First-principles data

r²SCAN+D4 run on Bi₂UO₆ in P-3m1, No. 164, biaxial ε∥ = +3%, (0001) plane finished: directionally averaged hole effective mass (harmonic mean) = 1.727 mₑ, strain-induced change in total energy = 18.54 meV per atom, mean in-plane normal stress in the tension-positive convention = 6.912 GPa
rev-vdW-DF2 run on WPBi in I4/mmm, No. 139 finished: near-Fermi-level density of states (DOS, window half-width ≈ 0.2 eV) = 0.519 states/eV per atom
DFT (r2SCAN) run on CdZnCu₄Si₂S₄Se₄ in P1, No. 1, uniaxially strained by +0.5% along [010] finished: directionally averaged hole effective mass (harmonic mean) = 0.481 mₑ, strain-induced change in total energy = 0.105 meV per atom, axial stress under uniaxial loading (tensile positive) = 0.427 GPa
DFT (PBEsol) run on NaCl-type TbTe, biaxial ε∥ = -1%, (110) plane (remark: doubtful: the cells may be in different spin or electronic states, so their differences needn't come from the stated change) finished: perpendicular strain ε⊥ along the (110) normal = 0.929 %
DFT (r2SCAN) run on CdHgSeTe in P-4m2, No. 115 finished: volume = 32.3 Å³/atom
hybrid DFT (HSE06) run on TiSe in P63/mmc, on the lattice of TiPo finished: near-Fermi-level density of states (DOS, window half-width ≈ 0.2 eV) = 0.632 states/eV per atom, average Fermi velocity = 2.373 10⁵ m/s
WC run on IrCo₃TaW in R3m, No. 160 finished: near-Fermi-level density of states (DOS, window half-width ≈ 0.2 eV) = 1.261 states/eV per atom
GW (G₀W₀@HSE06) run on Bi₂Ca₅O₂ in P4/mmm, No. 123, biaxial ε∥ = +3.6%, (001) plane finished: onset energy of strong light absorption (abs. coeff. 10/μm) = 2.743 eV, reflectivity R(λ = 589 nm) = 23.17 %, optical constant n at 589 nm = 2.856, extinction coefficient at 589 nm = 0.000, optical constant n at 193 nm = 1.390, extinction coefficient at 193 nm = 2.240